Formula	Symmetry	Case	experimental value	Theory	Remark	Ionization potential [eV]
ZrSiN₂F₂	-	(010) surface slab, approximately 7 Å thick, indexed in the ordered unit cell, with H on the outermost F sites	-	PBEsol	-	5.60
CsAgCl2	Cmcm	(001) surface, 5.8 Å film	-	RPBE+D3(BJ)	-	5.30
(101̄0)-oriented wurtzite gallium phosphide surface	No. 186	d_slab = 9.9 Å	GaP (F-43m): ionisation energy = 6 eV (approximate)	HSE06@PBE	-	5.62
(110)-oriented aluminum tantalate surface	No. 109	d_slab = 4.6 Å	-	HSE06@PBE	-	9.29
(101̄0)-oriented hexagonal cadmium telluride surface	-	d_slab = 8.1 Å	CdTe (F-43m): ionisation energy = 5.9 eV (sum of gap and electron affinity)	PBE+D3	-	5.34
3R-molybdenum diselenide	-	two-dimensional crystal, 2-layer slab	-	PBE+D3(BJ)	doubtful	5.05
scheelite-type YVO4	I41/a	(001) surface, 11.3 Å film	-	revPBE	-	7.01
(001)-oriented cesium triiodide surface	No. 62	d_slab = 5.2 Å	-	HSE06	-	6.86
MgCdTe2	R3m	(11-20) surface, 9.2 Å film	-	PBEsol	-	5.60
(112̄0)-oriented In₃P₂As surface	No. 156	d_slab = 4.2 Å	-	LDA	-	5.43
CdHgZn2S4	Cm	(010) surface, 9.9 Å film	-	PBEsol	-	5.88
2H-tungsten ditelluride	-	two-dimensional crystal, 2-layer slab	-	HSE06@PBE	-	4.65